crystal; symmetry; system; theory; result
orthorhombic PtRu7; Fmm2; -; PET-MAD-S 1.6 (machine-learned potential); enthalpy of formation 0.01 eV/atom
orthorhombic CdIn5Y6; Cmmm; -; MACE-MPA-0 (machine-learned potential); K_0 59 GPa
tetragonal Cu3NbV2; P4/mmm; -; SevenNet-0 (machine-learned potential); minimum optical phonon frequency ω_min at the Γ point (imaginary modes negative) 87.98 cm-1
tetragonal BiLuO4; I4_1/amd; -; PET-MAD-S 1.6+D3(BJ) (machine-learned potential); minimum optical phonon frequency ω_min at the Γ point (imaginary modes negative) -62.12 cm-1
YGaF6; Fm-3m; -; revPBE0; V/N 17.1 A^3/atom
orthorhombic As3Ga7N3Sb; Imm2; ε_[100] = -1%, uniaxial; PBEsol; "energy difference ΔE with respect to the unstrained lattice 0.798 meV per atom; uniaxial stress σ (positive in tension) -1.433 GPa"
rhombohedral CKNO; R3m; -; OFR2; directionally averaged hole effective mass (harmonic mean) 2.587 mₑ
rhombohedral HgSe2Sn4Te3; R3m; -; r2SCAN; near-Fermi-level density of states (DOS, window half-width ≈ 0.2 eV) 0.134 states/eV per atom